{"compound": "BaC2", "space_group": "#15", "system": "substitutional cesium impurity at the barium site, doped with 25% cesium", "method": "r2SCAN+D3(BJ)-ATM", "net μ_spin per cell [μ_B]": 1, "largest atomic spin magnetic moment [μ_B]": 0.078}